[DFT-PBEsol] monoclinic Ta2Nb2AsP3 [#5], Si dopant on a P site (next to 4 Nb and 2 Ta), 16.7% Si (remark: doubtful): density of states within about 0.4 eV of the Fermi level = 0.324 states/eV per atom
[SCAN] hexagonal NbPbS2 [#194], Se dopant on a S site, 25% Se (remark: doubtful): density of states within about 0.4 eV of the Fermi level = 0.336 states/eV per atom
[DFT (r2SCAN)] rhombohedral TiHfCN [#160], neutral C vacancy, 28-atom cell: density of states within about 0.4 eV of the Fermi level = 0.301 states/eV per atom
[DFT-PBE] monoclinic HfTa2Nb2C5 [#8], neutral Nb vacancy (site 2 of 2), 30-atom cell: density of states within about 0.4 eV of the Fermi level = 0.273 states/eV per atom
[vdW-DF-cx] MnB2 [P6/mmm]: density of states within about 0.4 eV of the Fermi level = 0.275 states/eV per atom, largest spin moment on one atom = 2.175 μB; vs experiment: ordered moment = 2.6 μB (for Mn, 77 K)
[optB88-vdW] TiSeTe [P-3m1], neutral Se-on-Te antisite, under +1% of biaxial strain in the (0001) plane (on the ordered crystal's own axes), 24-atom cell: density of states within about 0.4 eV of the Fermi level = 0.556 states/eV per atom
[r2SCAN+rVV10] β-MoTe2: density of states within about 0.4 eV of the Fermi level = 0.306 states/eV per atom
[DFT-PBE] tetragonal Sr2SnBiP2 [#99]: density of states within about 0.4 eV of the Fermi level = 0.289 states/eV per atom, shear modulus (Hill average) = 21.90 GPa, Young's modulus (Hill average) = 55.86 GPa, elastic constant C11 = 68.92 GPa, elastic constant C12 = 42.32 GPa, elastic constant C13 = 14.47 GPa